1. Rb$_5$LiO$_2$Te (P4/mmm, No. 123): r2SCAN+rVV10 splitting of the top two valence bands 0.00 eV
2. BeO (P4$_2$/mnm, No. 136): r2SCAN splitting of the top two valence bands 0.03 eV
3. Rb$_2$CdP$_2$S$_6$ (P2$_1$/c, No. 14): r2SCAN+rVV10 splitting of the top two valence bands 0.00 eV
4. Ga4AlSb5 (R3m): r2SCAN+rVV10 splitting of the top two valence bands 0.00 eV
5. InPF$_6$ (R-3m, No. 166): r2SCAN splitting of the top two valence bands 2.19 eV
6. Li$_2$GaBS$_4$ (I-4, No. 82): r2SCAN splitting of the top two valence bands 0.26 eV
7. PbZrO3 (I4/mcm): r2SCAN splitting of the top two valence bands 0.83 eV
8. Sr$_2$Cu$_2$ZrS$_5$ (C2/m, No. 12): r2SCAN splitting of the top two valence bands 0.07 eV
9. Dy$_3$CuSiSe$_7$ (P6$_3$, No. 173): r2SCAN splitting of the top two valence bands 0.00 eV
10. Na$_3$TlIn$_2$Br$_6$ (C2/m, No. 12): r2SCAN+rVV10 splitting of the top two valence bands 0.15 eV
11. ScGaO3 (P63cm): r2SCAN splitting of the top two valence bands 0.00 eV
12. Sr$_2$Ti$_6$O$_{11}$N$_2$ (Cm, No. 8): r2SCAN splitting of the top two valence bands 0.42 eV
13. Tl$_3$Mg$_2$Cl$_7$ (Cmmm, No. 65): r2SCAN+rVV10 splitting of the top two valence bands 0.21 eV
14. BeSnSb2 (I-42d): r2SCAN+rVV10 splitting of the top two valence bands 0.00 eV
15. SrThP$_2$ (R-3m, No. 166): r2SCAN+rVV10 splitting of the top two valence bands 0.00 eV
16. Cs$_2$NaAl$_3$F$_{12}$ (R-3m, No. 166): r2SCAN splitting of the top two valence bands 0.00 eV
17. TaOF$_3$ (P4$_2$/mnm, No. 136): r2SCAN+rVV10 splitting of the top two valence bands 0.00 eV
18. Cs$_3$LiF$_4$ (C2/m, No. 12): r2SCAN splitting of the top two valence bands 0.00 eV
19. CsInO$_2$ (Pna2$_1$, No. 33): r2SCAN splitting of the top two valence bands 0.00 eV
20. Rb$_2$Ag$_2$CaBr$_6$ (C2/m, No. 12): r2SCAN+rVV10 splitting of the top two valence bands 0.09 eV
21. Sr$_4$Zr$_3$O$_{10}$ (Pbca, No. 61): r2SCAN splitting of the top two valence bands 0.00 eV
22. C$_4$H$_3$CuI$_2$N$_2$ (P2$_1$2$_1$2$_1$, No. 19): r2SCAN+rVV10 splitting of the top two valence bands 0.00 eV
23. NaCaRhCl$_6$ (P-31c, No. 163): r2SCAN+rVV10 splitting of the top two valence bands 0.00 eV
24. RaCaCl$_4$ (P2/c, No. 13): r2SCAN+rVV10 splitting of the top two valence bands 0.00 eV